DFT results

Ni(CH2CHCH2)2 adsorbed on Ni-terminated δ-Ni2Si(100) (axes b < a < c) precovered with 2.9 N(CH3)2 per nm², 1.05 nm² cell | rev-vdW-DF2 (remark: the layer rearranges into a higher form than its reference, and a lower one may exist; an adsorbed state may be short-lived) | nearest-neighbour Ni_ads–Si_surf distance 2.27 angstrom | shortest adsorbate-surface Ni-Ni bond length 2.49 angstrom | nearest-neighbour C_ads–Ni_surf distance 2.02 angstrom | nearest-neighbour H_ads–Ni_surf distance 1.82 angstrom | intra-adsorbate Ni–C bond length 2.08 angstrom | longest intra-adsorbate C-C bond length 1.47 angstrom